At the DFT (r2SCAN) level, Na2CrO3 in Cmc21 shows a maximum spin polarization of the current over all directions of 0.0 %, a max. AM spin splitting of 0.00 eV, an avg. altermagnetic splitting ΔE_avg of 0.000 eV and a stabilization energy of the best altermagnetic state over the best non-altermagnetic state of -55.8 meV per magnetic atom.